Calculated properties

With RPBE//rev-vdW-DF2, we obtain for SiHI2 on the Si-terminated RhSi(011) surface (MnP type, axes b < a < c) with a precoverage of 12.6 Si per nm² (surface cell area 1.58 nm²) (remark: the same calculation in rev-vdW-DF2 missed its lab check on clean surfaces; the search may have missed a lower arrangement of the layer) a formation energy relative to HI(g), SiH4(g) and H2(g) of -1.45 eV.
Calculations on F_i point defect near the interface of a-Al2O3 on a-InGaZn4O7 (3.7 Å into the amorphous Al2O3 from interface 1, bonded to 1 Al at charge +1, bonded to 2 Al at charge -1, Fermi level at the VBM of amorphous InGaZn4O7, against F2 molecules) with r²SCAN (remark: one site in one model; not checked against measurements) yield an E_form(q = -1) of -1.40 eV.
Calculations on SiHCl2 adsorbed on Si-terminated tetragonal MoSi2(112) precovered with 2.4 (CH3)3CN per nm² (surface cell area 1.65 nm²) with rev-vdW-DF2 (remark: this method missed its lab check on clean surfaces; the layer rearranges into a higher form than its reference, and a lower one may exist) yield a formation energy relative to HCl(g), SiH4(g) and H2(g) of -2.10 eV.
Calculations on Co(CH2CHCH2)* on Co/Si-terminated CoSi2(110) with r²SCAN+rVV10//rev-vdW-DF2 (remark: the same calculation in rev-vdW-DF2 missed its lab check) yield a formation energy, ΔE_form, using solid Co, CH4 gas and H2 gas as references of 1.73 eV.
With optB88-vdW//rev-vdW-DF2, we obtain for Rh(100) with adsorbed cyclo-CH2CHCHCHCHCH (remark: the same calculation in rev-vdW-DF2 missed its lab check) a formation energy with CH4(g) and H2(g) as reference states of 3.81 eV.
With r²SCAN+rVV10//rev-vdW-DF2, we obtain for TaCl on Si-terminated TaSi2(10-12) with 15.7 preadsorbed Si atoms per nm² (surface cell area 1.53 nm²) (remark: the same calculation in rev-vdW-DF2 missed its lab check on clean surfaces; an adsorbed state may be short-lived; the layer has a lower arrangement that the search missed; the layer is metastable) a formation energy, ΔE_form, using solid Ta, HCl gas and H2 gas as references of -2.57 eV.
With PBEsol on r²SCAN geometries, we obtain for a neutral vacant silicon site (VSi) in hexagonal NbSi2 [P6222] (remark: not checked against measurements) a formation energy relative to bulk Si of 2.77 eV.
With optB88-vdW//rev-vdW-DF2, we obtain for Ru(acac) adsorbed on Al-terminated RuAl(100) precovered with 7.4 Al per nm² (1.61 nm² cell, acac: acetylacetonate) (remark: the same calculation in rev-vdW-DF2 missed its lab check on clean surfaces; the surface itself rearranges) a ΔE_form (ref. Ru(s), CH4(g), H2O(g), H2(g)) of 2.64 eV.
With HSE06 (relaxed in HSE06), we obtain for the Cl dopant at the O site of amorphous In-Ga-O with cation ratio In:Ga = 1:1 (parent site O, CN = 3: Ga 1.83 Å, In 2.09 Å, In 2.10 Å, Fermi level: CBM, references: ½Cl2, ½O2) (remark: a learned potential made the glass; not checked against measurements; one site in one model; includes a lasting rearrangement of the glass) an E_form, charge state +1 of 1.47 eV.
Calculations on Hf(N(CH3)2)4(NH2) adsorbed on Hf/N-terminated HfN(100) with optB88-vdW//rev-vdW-DF2 (remark: the same calculation in rev-vdW-DF2 missed its lab check) yield a ΔE_form (ref. Hf(s), CH4(g), NH3(g), H2(g)) of 0.02 eV.
Calculations on O interstitial near the o-Hf0.5Zr0.5O2(100)/a-SiO2 interface (1.0 Å into the amorphous SiO2 from interface 2, bonded to 1 O at charge +2, bonded to 1 Hf + 1 Si at charge -2, Fermi level at the VBM of orthorhombic Hf0.5Zr0.5O2, against O2 molecules) with HISS (remark: one site in one model; includes a wider rearrangement of the stack; not checked against measurements) yield an E_form(q = +1) of -2.44 eV.
With optB88-vdW//rev-vdW-DF2, we obtain for SiH3SiH2SiH2 adsorbed on the Co/Si-terminated (100) surface of CoSi precovered with 0.6 iPr-dad per nm² (1.56 nm² cell, iPr-dad: 1,4-diisopropyl-1,4-diazabutadiene) (remark: the same calculation in rev-vdW-DF2 missed its lab check on clean surfaces; an adsorbed state may be short-lived) a formation energy with SiH4(g) and H2(g) as reference states of -3.05 eV.
Calculations on interstitial O near the interface of amorphous HfO2 on amorphous In2O3 (1.4 Å into the amorphous In2O3 from interface 1, bonded to 2 In + 1 O at charge +2, bonded to 4 In at charge -2, Fermi level at the VBM of amorphous In2O3, against O2 molecules) with HSE (remark: one site in one model; not checked against measurements) yield an E_form(q = 0) of 0.77 eV.
With optB88-vdW//rev-vdW-DF2, we obtain for NH2 adsorbed on Mo(321) precovered with 1.2 C6H6 per nm² (1.67 nm² cell) (remark: the same calculation in rev-vdW-DF2 missed its lab check on clean surfaces) a formation energy with NH3(g) and H2(g) as reference states of -1.72 eV.
Calculations on interstitial O near the Si(001)/Si2N2O interface (0.3 Å into the Si from interface 2, bonded to 2 Si at charge 0 and to 2 Si at charge -2, EF at the Si VBM, vs. O2 molecules) with HSE (remark: one site in one model; not checked against measurements) yield an E_form(q = 0) of -3.39 eV.
Calculations on one added water molecule (whole or as two hydroxyls) in amorphous In-Ga-Zn oxide (In:Ga:Zn = 1:1:4) (mean over sites beside voids, Fermi level at the conduction band minimum, against water vapour) with HISS (remark: a learned potential made the glass; not checked against measurements, and a related check on crystals missed; without dispersion) yield a defect formation energy in charge state 0, molecular (undissociated) form of -0.56 eV.